Relaxed structures from a DFT study of a free-standing (110) film of 2 cation layers cut from α-PbO2-type (Pbcn) GeO2; indexed on a 4.3 × 5.3 × 4.8 Å cell, bare

They can include metastable forms, forms that only their symmetry keeps from distorting, and reference structures, such as a clean host or a free molecule. Many lattices were held, and may come from another functional. Learned potentials proposed many of the starting structures, and made any amorphous part.

A film (8 Ge and 16 O atoms), relaxed in r2SCAN+rVV10:
24
Lattice="4.773 0 0 0 6.8467 0 0 0 19.6" pbc="T T F"
O 2.125 3.171 6.99
O 0.263 6.594 6.99
O 4.408 2.22 7.624
O 2.754 5.643 7.624
Ge 3.687 0.509 7.837
Ge 3.475 3.932 7.837
O 2.04 0.968 8.452
Ge 1.222 2.649 8.49
O 0.348 4.391 8.451
Ge 1.166 6.072 8.49
O 2.758 3.417 9.435
O 4.404 6.841 9.435
O 0.371 2.393 10.165
O 2.017 5.816 10.165
O 2.734 1.42 11.149
Ge 3.608 3.162 11.11
O 4.427 4.843 11.148
Ge 3.553 6.585 11.11
Ge 1.088 1.878 11.763
Ge 1.3 5.302 11.764
O 0.367 0.167 11.976
O 2.021 3.591 11.976
O 4.512 2.64 12.61
O 2.65 6.063 12.61
